Computed values

SnAuCu3Sc (R3m) by PET-MAD-S 1.6 (machine-learned potential) (remark: doubtful: the cell and its end members may not have kept one structure) => excess enthalpy over a mechanical mixture of F-43m ScCu4Sn and F-43m ScAu4Sn -33.93 meV per atom